Simulation summary

Calculations on gaseous PdCl⁺ (triplet, cation of: palladium monochloride) with ωB97X-D3(BJ) yield a distance between Pd and Cl of 2.175 Å.